DFT results

FeSrN₂ (P1̄) / r²SCAN / calculated band gap 0.3 eV
VZnBi₂O₆ (Cm) / HSE / calculated band gap 2.5 eV
Cu₂GdLaO₂Te₂ (P4mm) / HSE / calculated band gap 2.1 eV
TcTlLiBr₆ (P3̄1c) / HSE / calculated band gap 2.0 eV
Ni₂MgO₄ (I4₁/a) / HSE / calculated band gap 1.9 eV
PbGaO₄B (Pnma) / HSE / calculated band gap 4.4 eV
Ba5BiSbO2 (P4/mmm) / HSE / calculated band gap 0.8 eV
ReTl₂KF₈ (P2/m) / HSE / calculated band gap 1.6 eV
Zn₂ScO₆P (C2/c) / HSE / calculated band gap 4.9 eV
La₃PSe₆ (Cmc2₁) / HSE / calculated band gap 2.2 eV
Ga₆HfSc₅ (Immm) / r²SCAN / calculated band gap 0.0 eV
Am₂OCl₈ (Immm) / HSE / calculated band gap 0.9 eV
BaNa₂Si₂O₆ (P2₁) / HSE / calculated band gap 6.1 eV
SnBiSe₃ (P2₁/m) / HSE / calculated band gap 0.0 eV
CdPb₂O₂F₂ (C2/m) / HSE / calculated band gap 3.3 eV
Co₃Fe₅ (Im3̄m) / r²SCAN / calculated band gap 0.0 eV